DFT results

We ran transition-state theory on rev-vdW-DF2//r2SCAN+rVV10 on the reaction O-BCl2* + H2O2 → O-BCl(OOH)* + HCl (co-reactant's ligand exchange; following O-H* + BCl3 → O-BCl2* + HCl; the grafted B is bonded to one O of the surface) on hydroxylated α-cristobalite SiO₂(101) (single silanols, 4.9 OH/nm²) (1.63 nm² cell) (remark: r2SCAN+rVV10 missed its lab check on barriers; the products lie above the transition state) and found that its log10 of the reaction rate per free site (s⁻¹) from the gas phase at 1 Torr and 300 °C is 4.4, its log10 of the reaction rate per free site (s⁻¹) from the gas phase at 1 Torr and 400 °C is 3.7, its base-10 logarithm of the forward reaction rate constant (s⁻¹) from the adsorbed complex at 100 °C is 9.9, its base-10 logarithm of the forward reaction rate constant (s⁻¹) from the adsorbed complex at 200 °C is 10.5, its base-10 logarithm of the forward reaction rate constant (s⁻¹) from the adsorbed complex at 300 °C is 10.8 and its base-10 logarithm of the forward reaction rate constant (s⁻¹) from the adsorbed complex at 400 °C is 11.0.